Crystal; Theory; Remark; Reaction enthalpy at 298 K [kJ/mol]
gas-phase reaction Ge(OEt)2 → GeH(OEt) + MeCHO; CCSD(T)//PBE0-D3(BJ); not checked against measurements; 170.1